First-principles data

Crystal & Space group & System & Method & Remark & ¹⁹⁷Au isotropic hyperfine coupling constant [MHz] & b(¹⁹⁷Au) (A$_{∥}$ = A$_{iso}$ + 2b) [MHz] \\
\hline
diamond cubic Si & Fd-3m & Al on Si's site next to Au on Si's site, charge +1, spin 1/2, about Cs symmetry, nucleus: Au with 3 Si at 2.42 to 2.45 Å and 1 Al at 2.56 Å, part of the defect, 2.42 Å from the atom with the most spin & DD-PBE0 on HSE06 geometries & transition-metal guests' couplings missed their lab check & -28.2 & 14.1 \\